Pm-3n Nb3Sn(110) on F-43m BeSe(110) was studied in r2SCAN+rVV10 with HSE06 band edges (remark: this method failed a lab check: a barrier's change between two metals on one substrate), where its Schottky barrier height for electrons equals 1.22 eV and its Schottky barrier height for holes equals 2.11 eV. Within r2SCAN with HSE06 band edges, ErAs on Si(111) (remark: this method failed a lab check: a barrier's change between two nitrides or other such compounds on Si or Ge; 4f levels left out) is found to have a Schottky barrier height for electrons of 0.0471 eV and a Schottky barrier height for holes of 1.07 eV. Bi (0001) [R-3m]/MoO3 (100) [Pnma] was studied in r2SCAN+rVV10 with HSE06 band edges (remark: this method failed a lab check: a barrier's change between two metals on one substrate), where its Schottky barrier height for electrons equals 0.291 eV and its Schottky barrier height for holes equals 2.91 eV. Zr3Te (110) [I-4]/AlAs (110) [F-43m] was studied in r2SCAN+rVV10 with HSE06 band edges (remark: this method failed a lab check: a barrier's change between two metals on one substrate), where its Schottky barrier height for electrons equals 0.413 eV and its Schottky barrier height for holes equals 1.57 eV. I4/mcm Hf2Si(001) on Fm-3m CaS(100) was studied in r2SCAN+rVV10 with HSE06 band edges (remark: this method failed a lab check: a barrier's change between two metals on one substrate), where its Schottky barrier height for electrons equals 0.124 eV and its Schottky barrier height for holes equals 3.27 eV. a film of Ir (001) on La-terminated La2SiO5 (010) was studied in r2SCAN+rVV10 with HSE06 band edges, where its Schottky barrier height for electrons equals 3.06 eV. Within r2SCAN with HSE06 band edges, the BeTe (110)–VSi2 interface (remark: this method failed a lab check: a barrier's change between two contacts on one III–V crystal; this method failed a lab check: a barrier's change between two nitrides or other such compounds on Si or Ge) is found to have a Schottky barrier height for electrons of 1.72 eV and a Schottky barrier height for holes of 0.688 eV. Within r2SCAN with HSE06 band edges, the CdSe (000-1)–NiAl interface (remark: this method failed a lab check: a barrier's change between two contacts on one III–V crystal; this method failed a lab check: a barrier's change between two nitrides or other such compounds on Si or Ge) is found to have a Schottky barrier height for electrons of -0.319 eV and a Schottky barrier height for holes of 1.73 eV.